DFT results

At the PBEsol level, nickel at the cobalt position (NiCo) in tetragonal Pt2Co2SiGe (P4mm) (doped with 25% nickel) shows an electronic density of states near the Fermi level (within about 0.4 eV) of 0.737 states/eV per atom.